First-principles data

According to r2SCAN meta-GGA, CuCdAlSe3 (copper cadmium aluminum selenide) (space group Cm, No. 8) (remark: without LO-TO splitting) has an ω_max(Γ) of 378 cm^-1.